First-principles data

At the r2SCAN+rVV10 level, 1T-HfS2 monolayer, free-standing, with adjacent upper-face and lower-face S vacancies at minimum separation and one Ga atom (at its landing site) (remark: the spin state depends on the k-mesh) shows a Hirshfeld spin moment of Ga of 0.15 μB and a net magnetic moment (spin) of 3 μB.